DFT results

Task: estimate the r²SCAN+rVV10 result for the reaction C2H5* → H* + C2H4(g) (β-hydride elimination; the group's β H atom goes to a surface Sb atom that is three or more bonds from its site) at two bonded surface atoms (In-C2H5 and bare Sb) on otherwise clean (110)-oriented InSb surface (1.80 nm² cell).
Answer: H-Sb bond length of the newly formed bond in the product 1.70 Å